Task: estimate the GGA-PBEsol result for SrTiO3 in #74 (-1.5% uniaxial strain parallel to [100]).
Answer: cell length a 5.425 Å, b-axis length 7.802 Å, c-axis lattice parameter 5.546 Å, density ρ 5.191 g/cm3, mean distance to the closest neighbouring atom 2.075 Å and d_min(Ti–first shell) 1.945 Å
In experiments on unstrained SrTiO3 (Pm-3m), the density is 5.13 g/cm³ (specific gravity).

Task: estimate the GGA-PBE result for α-quartz SiO2 in P3221 (+1.6% biaxial strain in the (0001) plane).
Answer: cell length a 5.110 Å, c-axis lattice parameter 5.500 Å, density ρ 2.407 g/cm3, mean distance to the closest neighbouring atom 1.626 Å, d_min(Si–first shell) 1.626 Å and maximum distance from Si to its first-shell neighbors 1.628 Å
In the lab, unstrained SiO2 (α-quartz, P3221) shows a = 4.916, c = 5.405 Å. In the lab, unstrained SiO2 (β-quartz (low-temperature, trigonal), P3121) shows a density of 2.65 g/cm³ (298 K).

Q: What does GGA-PBE give for ordered Cd0.5Zn0.5S0.125Te0.875 in #8 (+2% (100) biaxial strain)?
A: The cell length a is 19.14 Å, the b-axis length is 4.543 Å, the c-axis lattice parameter is 15.20 Å, the density ρ is 5.308 g/cm3, the mean distance to the closest neighbouring atom is 2.673 Å and the d_min(Zn–first shell) is 2.402 Å.

Task: estimate the LDA result for Ag3Cu3Sn2 in #25 (-0.75% (100) biaxial strain).
Answer: cell length a 4.509 Å, b-axis length 5.672 Å, c-axis lattice parameter 4.853 Å, density ρ 10.06 g/cm3, mean distance to the closest neighbouring atom 2.694 Å and d_min(Cu–first shell) 2.663 Å

Task: estimate the GGA-PBEsol result for TaNb2CN2 in Immm.
Answer: cell length a 3.119 Å, b-axis length 4.398 Å, c-axis lattice parameter 9.349 Å, density ρ 10.54 g/cm3, mean distance to the closest neighbouring atom 2.179 Å and d_min(Ta–first shell) 2.192 Å

Q: What does GGA-PBEsol give for Y2Mn2S7 in Fd-3m (no spin)?
A: The cell length a is 11.76 Å, the density ρ is 4.183 g/cm3 and the mean distance to the closest neighbouring atom is 2.340 Å.

Task: estimate the GGA-PBEsol result for ordered MgSi0.5Ge0.5N2 in #7 (+1.5% (010) biaxial strain).
Answer: cell length a 5.164 Å, b-axis length 5.331 Å, c-axis lattice parameter 8.404 Å, density ρ 3.728 g/cm3, mean distance to the closest neighbouring atom 1.856 Å and d_min(Mg–first shell) 2.087 Å

Q: What does GGA-PBEsol give for Pb2ZrTiO6 in P4/mmm (at 3 GPa)?
A: The cell length a is 4.032 Å, the c-axis lattice parameter is 7.981 Å, the density ρ is 8.311 g/cm3, the mean distance to the closest neighbouring atom is 2.129 Å, the d_min(O–first shell) is 1.896 Å and the maximum distance from O to its first-shell neighbors is 2.094 Å.